Relaxed structures from a DFT study of the aqueous oxidation of the Si-Sn bond of SiH3-SnH3 (a cluster model of SiGeSn) by peracetic acid; 3 further explicit waters

They can include metastable forms and fragments. Learned potentials proposed many of the starting structures.

An intermediate (2 C, 16 H, 6 O, 1 Si and 1 Sn atoms, singlet), relaxed in B3LYP-D4 in a continuum of water:
26
pbc="F F F"
Si 0.696 0.981 1.099
Sn 3.529 -0.207 1.563
O -1.038 1.215 0.788
O -1.235 2.264 -0.183
C -1.643 1.806 -1.378
C -1.917 2.934 -2.322
O -1.779 0.624 -1.642
O -1.884 -2.093 1.827
O 1.259 -2.285 -0.989
O -1.205 -1.724 -0.614
H 0.415 -0.143 2.012
H 1.122 2.261 1.695
H 1.173 0.735 -0.274
H 3.24 -1.806 0.774
H 5.07 0.066 0.704
H 4.294 -0.934 3.003
H 1.927 -2.073 -0.3
H -3.001 2.95 -2.522
H -1.396 2.731 -3.268
H -1.605 3.901 -1.91
H -1.476 -1.43 2.409
H -2.841 -1.987 1.957
H 1.37 -3.233 -1.166
H -1.395 -0.781 -0.907
H -1.477 -1.84 0.369
H -0.202 -1.932 -0.725

An intermediate (2 C, 16 H, 6 O, 1 Si and 1 Sn atoms, singlet), relaxed in B3LYP-D4 in a continuum of water:
26
pbc="F F F"
Si 0.993 0.876 1.118
Sn 4.422 0.128 1.104
O -0.818 0.657 0.996
O -1.439 1.734 0.276
C -1.739 1.436 -0.997
C -2.395 2.595 -1.681
O -1.509 0.36 -1.524
O -1.911 -1.765 1.645
O 1.598 -2.671 -0.631
O -0.879 -2.037 -0.676
H 1.012 -0.415 1.844
H 0.985 2.149 1.878
H 1.231 0.984 -0.336
H 2.729 0.927 1.349
H 4.605 1.136 -0.379
H 3.58 -1.152 0.136
H 2.287 -2.031 -0.336
H -1.802 2.849 -2.573
H -2.481 3.468 -1.023
H -3.394 2.276 -2.016
H -1.746 -0.795 1.591
H -2.875 -1.87 1.643
H 1.726 -3.451 -0.067
H -1.021 -1.089 -0.986
H -1.288 -2.062 0.268
H 0.13 -2.237 -0.622
